DFT results

| compound | symmetry | method | remark | enthalpy of formation [eV atom⁻¹] |
|---|---|---|---|---|
| WMoTe4 | #11 | PET-OMat-S (machine-learned potential) | doubtful: it includes the strain energy of another functional's geometry | -0.15 |